Computed values

| compound | space group | functional | directional harmonic mean hole mass ⟨1/mh*⟩⁻¹ [m0] |
|---|---|---|---|
| TiGe2O6 | #162 | r2SCAN | 1.069 |
| In2Ga2Al3As7 | R3m | r2SCAN | 0.194 |